Calculated properties

* NbW₂Mo₄ (C2/m), -1.6% [001] uniaxial strain: PET-MAD-S 1.6 (machine-learned potential) E(ε) − E(0) 3.252 meV/atom, axial stress under uniaxial loading (tensile positive) -4.146 GPa
* CrRu2MgZn (Pmmn), +0.75% biaxial strain in the (100) plane: PBEsol D(E) averaged from about 0.4 eV below to about 0.4 eV above EF 0.792 states/eV per atom, E(ε) − E(0) 1.156 meV/atom, mean in-plane stress σ∥ (positive = tensile) 1.600 GPa
* Ta3Ru2 (R-3m): MACE-MPA-0 (machine-learned potential) (remark: without LO-TO splitting) maximum zone-center phonon frequency (no LO-TO splitting) 140 cm⁻¹
* SrReF6 (R-3m): PBEsol heat of formation -2.7 eV/atom
* PbTeWO₆ (P3): WC heat of formation -1.6 eV/atom
* MgCd₂Zn₃S₆ (P3m1), ordered P3m1 structure with 29% unlike-atom pairs: HSE06 a 3.965 Å, cell parameter along the c axis 19.59 Å, mass per unit volume 3.970 g/cm³, avg. NN distance rNN 2.402 Å
* Ag8Al (C2/m): LDA (remark: doubtful: it includes the strain energy of another functional's geometry) heat of formation 0.0 eV/atom
* HfSnS₄ (C2/m): HSE06+D3 computed electronic band gap 1.1 eV